Formula, Case, Functional, Remark, Average relative displacement of anions and cations on polarization reversal [Å], Path-averaged effective charge of an anion [e]
polar Pca2₁ phase of HfO2 with 6.25 cat.% Al and 6.25 cat.% Ta, "(001) film, 0% biaxial strain, Hf28Al2Ta2O64 SQS cell, homogeneous polarization switching via the tetragonal phase", r²SCAN+rVV10, the tetragonal structure is distorted, 0.513, -1.95